Simulation summary

B1 lead monoselenide, fluorine at the selenium position (F_Se)
functional: HSE
remark: a further charge may be stable; this method missed its lab check
most positive stable charge state: 1 e
lowest stable charge state: 0.00 e